First-principles data

## hexagonal Zr2MoB6 (space group #191), Ti incorporated on the Zr sublattice, substitution level 1/12
PBEsol results
remark: doubtful
largest spin moment on one atom: 0.289 μB